Computed values

Calculations on ordered Ge<sub>0.5</sub>Si<sub>0.5</sub>O<sub>2</sub> [C2] with hybrid DFT (HSE06) yield a calculated band-gap energy of 6.28 eV.
With rev-vdW-DF2, we obtain for Ge<sub>8</sub>SSe<sub>5</sub>Te<sub>2</sub> [Pm] a calculated E<sub>g</sub> (direct) of 0.636 eV.
Calculations on Nb<sub>2</sub>P<sub>3</sub>Ta [C2] with BLYP yield a volume per atom of 16.8 Å³/atom.
Calculations on AgNa<sub>5</sub>Te<sub>3</sub> [P-62m] with DFT-PBEsol yield a formation enthalpy of -0.63 eV/atom.